DFT results

diamond cubic Si (space group Fd3̄m), substitutional bismuth, charge +1
functional: r²SCAN
displacement of Bi from the lattice site: 0.01 Å